DFT-r2SCAN predicts that S at the Σ13 (431) symmetric tilt grain boundary about [$\bar{1}$11] in bcc Mo (solute coverage of one atom per 1.01 nm²) (remark: only its sign was checked against measurements) has a Rice-Wang embrittlement energy per solute atom, signed negative for embrittlers and positive for cohesion enhancers, solute at its lowest-energy site on either fracture surface of -2.60 eV and a ΔW$_{sep}$ (solute at its lowest-energy fracture-surface site) of -0.41 J m-2.

RPBE-D3//r2SCAN+rVV10 gives CF2 adsorbed on Si(110), with one H on each top Si atom (coverage 0.80 per nm², intact) (remark: not checked against measurements; at best metastable, as a reacted form is lower in r2SCAN+rVV10; a bond of the surface opens) an energy of adsorption, negative when adsorption is favorable of -0.18 eV.

DFT-r2SCAN gives an unsupported Ø 0.46 nm nanowire with [111] axial orientation, made of ScAl$_3$ [Pm$\bar{3}$m, No. 221] (7-atom Al$_5$Sc$_2$ repeat unit) (remark: partly reconstructed from the ideal cut; magnetic here, unlike the bulk, perhaps spuriously) a mean change in bond length after relaxation, relative to the as-cut structure of 2.6 % and a maximum wire width measured from nucleus to nucleus of 4.0 Å.

ωB97M(2)//PBE0-D3(BJ) gives the gas-phase reaction Bi(NHMe)3 → Bi(NHMe)2 + NHMe (remark: not checked against measurements) an enthalpy of bond dissociation at 298 K of 221.5 kJ/mol.

B2GP-PLYP-D3(BJ)//ωB97X-D3(BJ) gives the gas-phase dissociative ionization e⁻ + H3PO3 → PO(OH)2 + H⁺ + 2 e⁻ (parent molecule: phosphonic acid) (remark: not checked against measurements) a thermochemical threshold E$_{th}$(0 K) of 17.44 eV.

DFT-r2SCAN predicts that F on O's site next to a vacancy of Si in α-quartz SiO2 [P3221] (charge -1, C1 symmetry, atom: the defect's O, with 1 O and 1 Si as neighbours) has a largest eigenvalue of the on-site force-constant matrix (all other atoms held fixed) of 33.1 eV/Å², a middle eigenvalue of the on-site force-constant matrix with all other atoms held fixed of 19.3 eV/Å² and an on-site force constant along the softest direction (all other atoms fixed) of 4.33 eV/Å².

DFT-PBEsol predicts that PdPb2 [I4/mcm] (r2SCAN structure) has a mean Fermi velocity v$_F$ of 8.06 ×10⁵ m/s.

ωB97M-V//ωB97X-D3(BJ) predicts that the gas-phase dissociative electron attachment e⁻ + GaCl3(OMe2) → GaCl2(OMe2)⁻ (as loosely held pieces) + Cl (remark: not checked against measurements) has a thermochemical threshold E$_{th}$(0 K) of 1.77 eV.

one-shot HSE06 on r2SCAN+rVV10 orbitals and geometries gives a free-standing (100) film of 5 cation layers cut from θ (C2/m) Al2O3 (indexed on a 11.8 × 2.9 × 5.6 Å cell, bare) (remark: this method missed its lab check; the k-mesh can miss a band edge) a depth of the bulk valence band maximum below the higher of the two surface vacuum levels of 10.50 eV and an ionisation energy I from bulk E$_v$ at the face with lower E$_{vac}$ of 7.88 eV.

DFT-r2SCAN gives an O atom (bonded to 3 In at 2.09 to 2.14 Å) in amorphous indium zinc oxide with an atomic In:Zn ratio of 2:1 (undefected host, quenched structure no. 2) (remark: such values missed their lab check; a learned potential made the glass) a NQCC C_Q for ¹⁷O of 5.59 MHz and an EFG asymmetry parameter η of 0.55.

r2SCAN+rVV10//rev-vdW-DF2 gives SiH2F2 adsorbed on Ir(211) (remark: the same calculation in rev-vdW-DF2 missed its lab check on binding energies; some starts fell apart, so it may be short-lived) a G$_{ads}$ (harmonic), 10 Pa, 200 °C of 0.64 eV, a G$_{ads}$ (harmonic), 10 Pa, 300 °C of 0.85 eV and a G$_{ads}$ (harmonic), 10 Pa, 400 °C of 1.06 eV.

B2GP-PLYP-D3(BJ)//ωB97X-D3(BJ) gives the dissociative attachment process e + RuO$_3$F → F⁻ + RuO$_3$ in the gas phase (remark: not checked against measurements) a thermochemical threshold E$_{th}$(0 K) of -0.95 eV.

PBEsol on r2SCAN geometries predicts that the model's 67 O atoms bonded to three Al in the amorphous Al2O3 in a stack of TiN(001)/a-Al$_2$O$_3$/TiN(001) MIM structure (remark: atoms' shifts narrowly missed their lab check; one small model of the interface; the stack has a lower, rebuilt form; the shift's zero is unsure by a few tenths of an eV) has a site-averaged initial-state O 1s XPS shift relative to the mean line 3 to 5.5 Å away from the metal in amorphous Al$_2$O$_3$ of 0.18 eV, a lowest oxygen 1s core-level binding-energy shift (initial state) from the average over the amorphous Al$_2$O$_3$ region 3 to 5.5 Å from the metal of -0.79 eV and a maximum initial-state contribution to the O 1s binding-energy shift, measured from the mean line 3 to 5.5 Å into the amorphous Al$_2$O$_3$ from the metal of 1.42 eV.

ωB97M-V//PBE0-D3(BJ) gives gaseous SnEt a ground-spin-state multiplicity of 2.

r2SCAN+rVV10 gives a full inhibitor layer of butanoic acid (bound by nPrCOOH + NH2* → C4H7O2* + NH3) on amorphous Si3N4 with 4.3 NH2 and 4.3 NH per nm² (1.16 nm² cell, 4.3 molecules per nm²) (remark: one patch of a glass that a learned potential made; the slab has a lower form) a diameter of the largest gap after removing the most weakly bound molecule of 3.1 Å, a van der Waals surface coverage of 0.94, a diameter of the largest opening between the molecules of 1.7 Å and a mean thickness of the molecular layer, from the surface to each molecule's top atom of 4.5 Å.

optB86b-vdW on r2SCAN geometries gives Pd diffusion via vacancies in TiSi$_2$ [Fddd, No. 70] (on the Si sublattice, in a pair with one Si vacancy, cell setting with a < b < c) (remark: not checked against measurements) a solute–vacancy binding enthalpy at 0 K (positive when the pair is bound) of 0.70 eV.